compound	space group	method	result
tetragonal LiSrB2	P4/mmm, no. 123	r2SCAN+rVV10	net magnetic moment 0.00 μB per atom
tetragonal Ta3Ir4Al	P4/mmm, no. 123	DFT-r2SCAN	formation energy -0.77 eV per atom
tetragonal AgSi2BP4	I-42m, no. 121	HSE06+D3	volume 16.3 Å³ per atom
Be2GeO4	I-4	DFT-HSE06	calculated band gap 6.05 eV